α-quartz SiO2 (P3221), Y on Si's site, charge +1, spin 1, about C1 symmetry, nucleus: O with 1 Si at 1.66 Å, with the most spin by PBEsol on HSE06 geometries (remark: a lower, rearranged state exists) => isotropic ¹⁷O hyperfine coupling a -16.5 MHz, axial ¹⁷O hyperfine coupling b (A∥ = a + 2b) -51.7 MHz, quadrupole coupling eQVzz/h of ¹⁷O -11.3 MHz, net spin on the atom (in its Voronoi cell) 0.919 electrons
aqueous cleavage of the In-O bond of In(OH)2(H2O)-OSn(OH)3 (a cluster model of an oxide of In, Ga, Zn or Sn, such as IGZO or ITO) by H3PO4, 3 additional explicit H₂O, etchant at 1 mol L⁻¹, path starting with binding of the new group at the metal center by LC-ωPBE-D3(BJ)/SMD//B3LYP-D4 (remark: this method missed its lab check; the metal has fewer neighbors than in many solids, so may react far more easily than its film; the metal may hold too few waters; ωB97M-V's barriers on metals are below measured ones; forms with a further bridge, which can be much lower, were left out) => Gibbs energy barrier at 25 °C (largest rise from the reactants or any minimum reached first) 43.9 kJ/mol, log10 of the Eyring rate per bond in s⁻¹ (25 °C, 1 mol/L of etchant) 5.1
bare Ru(0001) slab, reaction HfCpCl3 → C5H4Cl3Hf* + H* (by C-H scission; HfCpCl3 = trichloro(cyclopentadienyl)hafnium) at a full inhibitor layer of (dimethylamino)trimethylsilane (bound by SiMe3(NMe2) → SiC5H14N* + ½ H2; 1.9 per nm²), 1.57 nm² supercell, gas pressure 10 Pa by transition-state theory on optB88-vdW//r²SCAN+rVV10 (remark: not checked against measurements; from a constrained structure, not a true saddle; the inhibitors move aside, over an unknown barrier; the top may be a constrained point on the way into the layer; with estimated vibrations) => log10 of the rate constant of the reaction from the adsorbed state in s⁻¹ (250 °C) 6.2
free-standing HfO2 slab (parent phase: polar orthorhombic Pca21, orientation: (001), cation layers: 6), polar axis c, 1×2 cell, with 2 × (OH⁻ added on the positive face and H⁺ added on the negative face), doped with 1 La for Hf and 1 interstitial H per 52 Å² cell, dopants in the outermost cation layer at the polarization's negative face by r²SCAN+rVV10 (remark: this method missed its lab check) => segregation energy from the film's middle (negative if favorable) -2.388 eV per La
sublimation Ru2(C5H4Me)2(CO)4(s) → Ru2(C5H4Me)2(CO)4(g), molecular solid, P21/c, 2 f.u. per primitive cell by rev-vdW-DF2 (remark: this method missed its lab check on differences between like compounds; this functional's sublimation energies depend on the pseudopotentials) => static sublimation energy (no vibrations) 133.5 kJ/mol, sublimation enthalpy at 298 K (estimated as the static energy minus 2RT) 128.5 kJ/mol, energy to separate the crystal into unrelaxed molecules 139.4 kJ/mol, energy change of a free molecule on relaxing from its shape in the crystal -5.9 kJ/mol
the reaction Al(CH3CH(CH2)CH3)I2* → Al(CH3CH(CH2)CH3)I* + I* on Al-terminated Al3Ta(110) by RPBE//rev-vdW-DF2 => activation barrier from the adsorbed reactant 0.14 eV, energy of the transition state relative to the gas-phase reactant -0.83 eV
gas-phase dissociative ionization e⁻ + InMe(iPr) → InMe⁺ + iPr + 2 e⁻ by CCSD(T)//ωB97X-D3(BJ) (remark: not checked against measurements) => thermochemical threshold energy at 0 K 8.13 eV
vanadium carbide (VC) (Fm-3m), neutral carbon vacancy (Vac_C), C chemical potential set to that of the pure element by r²SCAN+rVV10 on rescaled r²SCAN geometries (remark: not checked against measurements; run without spin, though r2SCAN would give the crystal moments) => formation energy -0.45 eV
aqueous conversion of [Ga(S2O3)(H2O)5]⁺ (octahedral, singlet, ligand bound by 1 S) to [Ga(S2O3)(H2O)4]⁺ (octahedral, singlet, ligand bound by 1 S and 1 sulfuryl O), balanced by liquid water; ligand, in any protonation state: thiosulfate by LC-ωPBE-D3(BJ)/SMD//B3LYP-D4 with no outer waters (remark: not checked against measurements) => standard Gibbs energy change at 25 °C 3.7 kJ/mol
low-density non-crystalline InGaZnO4 (mass density 4.75 g/cm³), In atom (bonded to 5 O; to 6 O without the defect; 3.20 Å from the defect) at an O vacancy holding two H (charge 0; as two H on metals; the missing O was bonded to 2 In and 1 Zn; nearest metals In at 2.1 Å, In at 2.5 Å, Zn at 2.5 Å, Zn at 2.6 Å and Zn at 3.7 Å) by r²SCAN (remark: not checked against measurements; a learned potential made the glass; with the core hole its sign may differ) => initial-state In 1s binding-energy shift (relative to its element's mean in the defect-free film) 0.56 eV, initial-state In 1s binding-energy shift (relative to the same atom without the defect) 0.07 eV
a-InGaZnO (In:Ga:Zn = 5:1:3), In atom (neighbours O at 2.11, 2.18, 2.19, 2.19, 2.28 and 2.52 Å; nearest metal Zn at 3.03 Å; 4.16 Å from the defect) at interstitial H (charge 0; as H on metal; nearest metals Zn at 1.7 Å, In at 2.2 Å, Zn at 2.6 Å, Ga at 3.0 Å and Ga at 3.2 Å) by LAK on r²SCAN geometries (remark: a learned potential made the glass; the structure isn't a minimum in HSE06; the isotropic part lacks core polarization; this form is never the stable one in HSE06) => isotropic ¹¹⁵In hyperfine coupling -37.3 MHz, principal ¹¹⁵In hyperfine value (smallest in size) -33.9 MHz, principal ¹¹⁵In hyperfine value (middle in size) -38.8 MHz, principal ¹¹⁵In hyperfine value (largest in size) -39.1 MHz
scandium trialuminide (Al3Sc) (Pm-3m), L12 structure, in shear on (111) along [1-10], other stresses relaxed by r²SCAN => true shear stress (at 1.4% shear strain) 1.18 GPa, true shear stress (at 3.5% shear strain) 2.88 GPa, true shear stress (at 7% shear strain) 5.29 GPa, true shear stress (at 10.5% shear strain) 6.83 GPa, true shear stress (at 14% shear strain) 7.62 GPa, true shear stress (at 17.5% shear strain) 8.16 GPa